Formula & System & Method & Remark & Result \\
\hline
freestanding HfO2 membrane with (101) faces and 8 cation layers, derived from the polar oIII polymorph (Pca2_1) & clean slab at -3% equibiaxial strain, polar axis along [001], surfaces named for the initial (as-cut) polarization direction & PBEsol on r2SCAN+rVV10 geometries & not checked against measurements & bulk energy change from the unstrained monoclinic (P21/c) phase to the parent crystal at the slab's strain 140.3 meV per cation \\
freestanding Hf0.5Zr0.5O2 membrane with (101) faces and 8 cation layers, derived from the polar oIII polymorph (Pca2_1) & polarization along c, alternating Hf/Zr cation planes, biaxially strained by +1.5%, bare surfaces & one-shot HSE06 on r2SCAN+rVV10 orbitals and geometries & not checked against measurements & bulk energy change from the unstrained monoclinic (P21/c) phase to the parent crystal at the slab's strain 83.3 meV per cation \\
freestanding ZrO2 membrane with (111) faces and 5 cation layers, derived from the polar oIII polymorph (Pca2_1) & unpassivated film, in-plane lattice biaxially strained by -1.5%, c is the polar axis & r2SCAN on r2SCAN+rVV10 geometries & not checked against measurements & bulk energy change from the unstrained monoclinic (P21/c) phase to the parent crystal at the slab's strain 74.2 meV per cation; difference in vacuum energy level, positively poled face minus negatively poled face -1.96 eV \\